crystal, space group, method, volume [A^3/atom]
In4Cr, Im-3m, DFT-PBEsol, 23